Calculated properties

Crystal & Symmetry & Functional & Result \\
\hline
CuYAs2 & #129 & r2SCAN & average partial charge on yttrium by Bader partitioning 1.76 e; average partial charge on copper by Bader partitioning 0.11 e; average partial charge on arsenic by Bader partitioning -0.93 e \\
U2N3 & #164 & r2SCAN & average partial charge on uranium by Bader partitioning 2.29 e; average partial charge on nitrogen by Bader partitioning -1.52 e \\
PdAs & #62 & r2SCAN & average partial charge on palladium by Bader partitioning -0.06 e; average partial charge on arsenic by Bader partitioning 0.06 e \\
AuCuRhSc & #47 & r2SCAN & average partial charge on scandium by Bader partitioning 1.63 e; average partial charge on rhodium by Bader partitioning -0.71 e; average partial charge on copper by Bader partitioning -0.01 e; average partial charge on gold by Bader partitioning -0.91 e \\
Sn3PS4Cl3 & #146 & r²SCAN+rVV10 & average partial charge on tin by Bader partitioning 1.23 e; average partial charge on phosphorus by Bader partitioning 1.62 e; average partial charge on sulfur by Bader partitioning -0.82 e; average partial charge on chlorine by Bader partitioning -0.67 e \\
Ir3Ni & #123 & r2SCAN & average partial charge on nickel by Bader partitioning 0.29 e; average partial charge on iridium by Bader partitioning -0.10 e \\
Pt2MgLaSi2 & #164 & r2SCAN & average partial charge on lanthanum by Bader partitioning 1.65 e; average partial charge on magnesium by Bader partitioning 1.65 e; average partial charge on platinum by Bader partitioning -1.85 e; average partial charge on silicon by Bader partitioning 0.20 e \\
BeK2Si4O10 & #14 & r2SCAN & average partial charge on potassium by Bader partitioning 0.89 e; average partial charge on beryllium by Bader partitioning 1.77 e; average partial charge on silicon by Bader partitioning 3.33 e; average partial charge on oxygen by Bader partitioning -1.69 e \\